Simulation summary

## tetragonal MoWB (space group P4/mbm)
GGA-PBEsol results
average DOS within approximately ±0.4 eV of the Fermi level: 0.584 states/eV per atom

## orthorhombic Ti3Ru (space group Immm)
HSE results
remark: doubtful: it includes the strain energy of another functional's geometry
formation energy: -0.49 eV atom⁻¹

## tetragonal Ga2Se2Te (space group I4_1md), Sb(Te), substitution level 1/6
r2SCAN+D4 results
substitutional energy: 1.26 eV

## orthorhombic Rb2CuBr3 (space group Pnma), neutral Cu(i), 48-atom supercell, elemental reference states
GGA-PBEsol results
energy of formation: 3.10 eV